Computed values

At the r²SCAN level, Y₄GaAlAs₆ (space group P3m1) shows an electron effective mass of 0.12 m_e. At the r²SCAN level, Sr₂ZrSnO₆ (space group I4/m) shows an electron effective mass of 0.53 m_e. At the PBEsol level, NaCu₃O₂ (space group R3̄m) (under 2.5 GPa pressure) (remark: doubtful) shows an electron effective mass of 3.81 m_e. At the r2SCAN+rVV10 level, MgZnO₂ (space group C2/m) shows an electron effective mass of 0.29 m_e. At the PBE level, Ba2TiSnO6 (space group P4/mmm) (-3% biaxial strain in the (110) plane) (remark: doubtful) shows an electron effective mass of 0.69 m_e. According to LDA, In₂GaAlO₆ (space group Cm) has an electron effective mass of 0.24 m_e. At the WC level, YSc₃In₂N₆ (space group Cm) (uniaxial [100] strain of -0.75%) (remark: doubtful) shows an electron effective mass of 0.35 m_e. According to PBEsol, Pb₂GeTe₃ (space group P3m1) has an electron effective mass of 0.13 m_e. At the PBE+D3 level, Si₂CO₆ (space group C2) (uniaxial [010] strain of +2%) shows an electron effective mass of 0.54 m_e. According to rVV10, Pb₂SSe (space group Amm2) (remark: doubtful) has an electron effective mass of 0.18 m_e. At the r2SCAN+D3(BJ) level, CdHgZn₂S₄ (space group P3m1) (under 4 GPa pressure) shows an electron effective mass of 0.15 m_e. At the PBEsol level, anatase TiO₂ (biaxial ε∥ = -2%, (110) plane) shows an electron effective mass of 0.54 m_e. In the lab, unstrained TiO2 (anatase, I41/amd) shows an electron mass of 1 m_e (single crystal).